Calculated properties

compound	symmetry	theory	remark	formation energy per atom [eV/atom]
Ca2Zn3CdSe4Te2	#1	DFT-LDA	doubtful: it includes the strain energy of another functional's geometry	-0.88
CsKHgO2	#107	HSE06 hybrid DFT	-	-0.99
TaCo2Ni	#123	r2SCAN-L	-	-0.25
Mg3CdSTe3	#160	TM	-	-0.82
PbSn3Te4	Cmmm	MACE-MPA-0 (machine-learned potential)	-	-0.34
Ba2Ca3Ge	#166	DFT (PBEsol)	-	-0.13
SrAuZnGa2	I-4m2	r2SCAN meta-GGA	-	-0.51
BeMg3S2Te2	#160	DFT (PBEsol)	-	-0.96
VCrNi8	#83	MACE-MPA-0 (machine-learned potential)	-	-0.10
CsSiH2	#5	DFT (PBEsol)	-	-0.16
In4PAs3	#38	PET-OMat-S (machine-learned potential)	-	-0.23
Hf2TiSeS5	#8	rVV10	-	-1.53
HfTiNi2W2	Imm2	vdW-DF2	doubtful: it includes the strain energy of another functional's geometry	-0.04
Ba2CaSeO6	Fm-3m	HSE06 hybrid DFT	-	-2.20
YIn3GaN5	#160	DFT (PBEsol)	-	-0.34
BaIrTe	P-6m2	r2SCAN+rVV10	doubtful: it includes the strain energy of another functional's geometry	-0.80
Rb2LiBi	#63	r2SCAN+rVV10	doubtful: it includes the strain energy of another functional's geometry	-0.54
MgSc2InN	#123	MACE-MPA-0 (machine-learned potential)	-	-0.93
PbNbO3	#221	DFT (PBEsol)	-	-2.05
ZrZnAg2	#119	r2SCAN meta-GGA	-	-0.09
K2NaZnF6	I4/m	MS-PBEl	doubtful: it includes the strain energy of another functional's geometry	-2.30
SrMgCu2Zn2	#164	HSE06 hybrid DFT	-	-0.16
GaAlTe3	#36	rSCAN	doubtful: it includes the strain energy of another functional's geometry	-0.44
Zn3InAlSe6	R3	DFT (PBEsol)	-	-0.66
Y5SbBi4	#71	SCAN	doubtful: it includes the strain energy of another functional's geometry	-1.13
Pt2Cu3	C2/m	AM05	-	-0.09
CdZrCu4	#216	WC	-	-0.18
ZrTaNb	#107	r2SCAN-L	-	0.07
TaZr2W3C3	#156	DFT (PBEsol)	-	-0.38
Al4PAs2Sb	#82	r2SCAN meta-GGA	-	-0.54
Tl4As3Bi	P-43m	LAK	-	0.17
Hf3C2F	#164	r2SCAN+D3(BJ)-ATM	-	-1.39